DFT results

SnCuBa2S5 [Cmc21] by r2SCAN+rVV10 → Cu-site μ_spin magnitude (incl. SOC) 0.26 μB
PaCdCl6 [R-3] by r2SCAN+rVV10 → Pa-site μ_spin magnitude (incl. SOC) 0.86 μB, total spin moment (SOC included) 0.93 μB per formula unit
KU2Se6 [Immm] by r2SCAN+rVV10 → U-site μ_spin magnitude (incl. SOC) 1.90 μB, total spin moment (SOC included) 4.08 μB per formula unit
Pu2CdCuO8 [Cmmm] by r2SCAN+U → Cu-site μ_spin magnitude (incl. SOC) 0.62 μB, Pu-site μ_spin magnitude (incl. SOC) 1.77 μB
NpLa3Rb3S8 [R-3m] by r2SCAN+rVV10 → Np-site μ_spin magnitude (incl. SOC) 2.79 μB
AlAuV6 [Pm-3] by r²SCAN → V-site μ_spin magnitude (incl. SOC) 1.01 μB
Ba2CmMoO6 [P-1] by r2SCAN+U → magnitude of the Cm spin magnetic moment with spin-orbit coupling 6.09 μB, Mo-site μ_spin magnitude (incl. SOC) 0.52 μB
Am2MnRaS5 [I4/mcm] by r²SCAN → Mn-site μ_spin magnitude (incl. SOC) 3.87 μB, Am-site μ_spin magnitude (incl. SOC) 5.79 μB, total spin moment (SOC included) 16.69 μB per formula unit